crystal	theory	closest Si(ads)–Co(surf) contact [Å]	C–H bond distance in the adsorbate [Å]	C–Si bond distance in the adsorbate [Å]	Si–F bond distance in the adsorbate [Å]
SiF2CH3 on Co/Si-terminated CoSi2(110)	rev-vdW-DF2	2.29	1.10	1.87	1.63